Computed values

NiMg3O4 (Pm-3m), point defect Fe_{Ni}, 1 out of 8 | r²SCAN (remark: doubtful: the run may have ended in a false, metastable or unconverged electronic or spin state) | net μ_spin per cell: 2.089 μB
ordered Sc0.5Ga0.125Al0.375N (Cm), point defect Si_{N} (site 6 of 8), 1 out of 24 | r²SCAN | net μ_spin per cell: 1 μB | largest single-site spin moment (m_max): 0.068 μB
Hf2SrBa2O7 (I4/mmm), point defect La_{Ba}, 1 out of 4 | PBEsol (remark: doubtful) | net μ_spin per cell: 0.119 μB | largest single-site spin moment (m_max): 0.029 μB
Ga4In3P3As4 (R3m), point defect Cd_{In} (next to 4 As), 1 out of 9 | BLYP (remark: doubtful) | net μ_spin per cell: 0.397 μB | largest single-site spin moment (m_max): 0.032 μB
CdCu2SiSe4 (Pmn21), point defect Ta_{Cd}, 1 out of 4 | r²SCAN | net μ_spin per cell: 1.072 μB | largest single-site spin moment (m_max): 0.696 μB
InClBr2 (P1), point defect Te_{Cl} (site 2 of 2), 1 out of 8 | r2SCAN+D3(BJ) | net μ_spin per cell: 1 μB | largest single-site spin moment (m_max): 0.602 μB
BiSb3S3Te3, point defect Sn_{Bi} in a sheet, 1 out of 4 | PBEsol (remark: doubtful) | net μ_spin per cell: 0.476 μB | largest single-site spin moment (m_max): 0.066 μB
ordered BaS0.25Se0.75 (Pmmm), point defect Br_{S}, 1 out of 4 | PBEsol (remark: doubtful) | net μ_spin per cell: 0.133 μB | largest single-site spin moment (m_max): 0.003 μB
ordered Hf0.6Zr0.4S1.2Se0.8 (P3m1), neutral point defect Vac_{Hf} (next to 6 Se), 45-atom host supercell | r2SCAN+rVV10 (remark: doubtful: the moment doesn't fit the electron count, so bands are partly filled on this k-mesh) | net μ_spin per cell: 3 μB | largest single-site spin moment (m_max): 0.379 μB
Ta4SrO11 (P6322), point defect Mn_{Ta} (site 2 of 2), 1 out of 8 | PBEsol+SOC | net μ_spin per cell: 2.007 μB | largest single-site spin moment (m_max): 1.854 μB | max. abs. orbital moment on a single atom: 0.025 μB
manganous carbonate (MnCO3) (P2/c), point defect B_{C}, 1 out of 6 | PBEsol (remark: not the ground state) | net μ_spin per cell: 29 μB | largest single-site spin moment (m_max): 4.248 μB
Zn3CdBe3S7 (R3m), neutral point defect Vac_{Be} (site 1 of 3), 42-atom host supercell | TM (remark: doubtful: the moment doesn't fit the electron count, so bands are partly filled on this k-mesh) | net μ_spin per cell: 1.743 μB | largest single-site spin moment (m_max): 0.228 μB
dicalcium stannate (Ca2SnO4) (Pbam), point defect Zn_{Sn}, 1 out of 4 | AM05 (remark: doubtful: the moment doesn't fit the electron count, so bands are partly filled on this k-mesh) | net μ_spin per cell: 1.751 μB | largest single-site spin moment (m_max): 0.258 μB
HfZnMgO4 (Imma), neutral point defect Mg_{Hf}, 28-atom host supercell | r2SCAN+D3(BJ) | net μ_spin per cell: 1.994 μB | largest single-site spin moment (m_max): 0.286 μB
polar orthorhombic zirconium(IV) oxide, point defect In_{Zr}, 1 out of 8 | DD-RSH-CAM | net μ_spin per cell: 1 μB
BN (F-43m), neutral B vacancy, 54-atom cell | PBEsol | net μ_spin per cell: 1.073 μB | largest single-site spin moment (m_max): 0.162 μB
ordered Hf0.5Zr0.5GeO4 (Pm), point defect Ga_{Ge} (site 2 of 2), 1 out of 8 | r2SCAN+D3(BJ) (remark: doubtful) | net μ_spin per cell: 0.358 μB | largest single-site spin moment (m_max): 0.027 μB
L12 PtFe3, point defect Au_{Fe}, 1 out of 24 | BEEF-vdW (remark: doubtful) | net μ_spin per cell: 63.8 μB
silicon(IV) oxide (SiO2) (Cmc21), point defect F_{O} (site 2 of 5), 1 out of 16 | r²SCAN | net μ_spin per cell: 1 μB | largest single-site spin moment (m_max): 0.081 μB
GaAl3P2As2 (R3m), neutral Ga vacancy, 32-atom cell | PBEsol (remark: doubtful) | net μ_spin per cell: 0.259 μB | largest single-site spin moment (m_max): 0.072 μB
AuSbS2 (P-1), neutral point defect Vac_{Sb}, 32-atom host supercell | r2SCAN+D3(BJ) | net μ_spin per cell: 1 μB | largest single-site spin moment (m_max): 0.231 μB
silver tetrabromomercurate(II) (Ag2HgBr4) (I-42m), neutral point defect Br_{Hg}, 35-atom host supercell | PBEsol | net μ_spin per cell: 0.928 μB | largest single-site spin moment (m_max): 0.078 μB
AlAuHf (F-43m), neutral point defect Al_{Au}, 48-atom host supercell | DD-RSH-CAM (remark: doubtful) | net μ_spin per cell: 2 μB
MgCdZn2O4 (Pmm2), neutral Zn vacancy, 32-atom cell | vdW-DF-cx (remark: doubtful: the moment doesn't fit the electron count, so bands are partly filled on this k-mesh) | net μ_spin per cell: 1.877 μB | largest single-site spin moment (m_max): 0.266 μB
BiGaO3 (R-3), N substituting for O, 1 in 24 | r²SCAN | net μ_spin per cell: 1 μB | largest single-site spin moment (m_max): 0.717 μB
Al2Ga4PSb5 (P3m1), point defect Ge_{Ga} (site 4 of 4), 1 out of 12 | PBEsol (remark: doubtful: two programs disagree under PBEsol) | net μ_spin per cell: 0.349 μB
Rb4AuBr3 (Cmmm), neutral Br vacancy (site 2 of 2), 32-atom cell | r²SCAN | net μ_spin per cell: 1 μB | largest single-site spin moment (m_max): 0.020 μB
wurtzite-derived beryllium silicon nitride, point defect Cu_{Si}, 1 out of 8 | r²SCAN | net μ_spin per cell: 3 μB | largest single-site spin moment (m_max): 0.852 μB
Ga5NbSe9 (P1), intermediate pair configuration | WC | net μ_spin per cell: 3.999 μB | largest single-site spin moment (m_max): 1.149 μB
BiTl2ScSe4 (P2/m), neutral point defect Bi_{Tl} (site 1 of 2), 32-atom host supercell | PBEsol (remark: doubtful) | net μ_spin per cell: 0.167 μB | largest single-site spin moment (m_max): 0.048 μB
NbBiBa2O6 (I4/m), neutral point defect Nb_{Bi}, 40-atom host supercell | r²SCAN | net μ_spin per cell: 2 μB
NiCoCuO4 (Imma), point defect N_{O} (next to 1 Co, 1 Cu and 2 Ni), 1 out of 16 | r²SCAN | net μ_spin per cell: 1 μB